{"formula": "ordered Mg0.5Hg0.5S", "sg": "Pmc2_1, No. 26", "xc": "DFT-r2SCAN", "m_e* [mₑ]": 0.20}
{"formula": "Ag2InAsS4", "sg": "I-4", "xc": "mTASK", "m_e* [mₑ]": 0.67}
{"formula": "ordered Ga0.4Al0.6As0.2Sb0.8", "sg": "Cm, No. 8", "case": "+2% [010] uniaxial strain, lateral dimensions fixed", "xc": "DFT-r2SCAN", "remark": "doubtful", "m_e* [mₑ]": 0.08}
{"formula": "C26H26S2", "sg": "P-1, No. 2", "case": "external pressure of 4 GPa", "xc": "r²SCAN+rVV10", "m_e* [mₑ]": 2.02}